Compound	Case	Method	Remark	Result
bare Ru(0001) slab	reaction CH3O3S* → CH3* + O3S* at a full inhibitor layer of methanesulfonic acid (bound by MeSO3H → CH3SO3* + ½ H2; 5.7 per nm²), slab cell with a surface area of 1.57 nm²	optB88-vdW//r2SCAN+rVV10	r2SCAN+rVV10 missed its lab check on layers' densities and losses; a product that is written as adsorbed lies loose; the products may lie far above their lowest places	reaction energy (to the adsorbed products) 0.96 eV
surface reaction BCl* + H* → HCl* + B* on the Mo(110) surface	-	r2SCAN+rVV10//rev-vdW-DF2	not checked against measurements	reaction energy (each species adsorbed separately) 1.81 eV